DFT results

At the HSE06-D3(BJ)//r2SCAN+rVV10 level, the etch step Br2(g) → Br (on 1 Ge) + Br (on 1 O) (Br2 breaking its Br-Br bond) on bare rutile GeO2(110) (1.07 nm² cell) (remark: not checked against measurements; may be too low, as electrons may enter the slab's coarsely sampled conduction band; sensitive to the slab's thickness) shows an E(TS) − E(adsorbed reactants) of 1.24 eV, a relative TS energy (separated reactants = 0) of 0.50 eV, a reverse activation energy of 1.01 eV and an overall forward barrier (maximum energy rise between any two states in reaction order) of 1.24 eV.
According to DD-PBE0 on HSE06 geometries, Lu on Hf's site next to Ti on Hf's site in monoclinic HfO2 (space group P21/c) (charge +1, spin 1, about C1 symmetry, nucleus: O with 3 Hf at 2.03 to 2.16 Å, 4.04 Å from the atom with the most spin) has an isotropic part of the ¹⁷O hyperfine tensor of -6.42 MHz, a uniaxial hyperfine constant b of the oxygen-17 nucleus (A∥ = a + 2b) of -6.29 MHz, an e²qQ/h for ¹⁷O of -1.56 MHz and an integrated spin magnetization in the atom's Voronoi volume of 0.076 electrons.
At the LAK on r2SCAN geometries level, an O atom (bonded to 2 In and 2 Zn; 3.83 Å from the defect) at interstitial H (charge +1; as a hydroxyl; nearest metals In at 2.4 Å, Zn at 2.5 Å, Zn at 2.6 Å, In at 2.6 Å and In at 2.6 Å) in amorphous In-Ga-Zn oxide (In:Ga:Zn = 3:1:1) (remark: such values missed their lab check; a learned potential made the glass) shows a ¹⁷O C_Q of 2.22 MHz.
At the HSE06-D3(BJ)//r2SCAN+rVV10 level, a neutral N atom on Ge's site in clean (001) surface of germanium with 2×1 periodicity (1.28 nm² cell) (remark: r2SCAN+rVV10 missed its lab check) shows an E_seg(9→2), negative = favourable of -1.14 eV, an energy change on moving the atom from the ninth to the third layer, beneath a dimer row of -1.42 eV, an energy change on moving the atom from the ninth to the fourth layer, between dimer rows of 0.10 eV, a ΔE_seg (L9 → L4, sub-dimer-row site), <0 favourable of -1.07 eV and a segregation energy from layer 9 to layer 6, negative if favorable of -0.14 eV.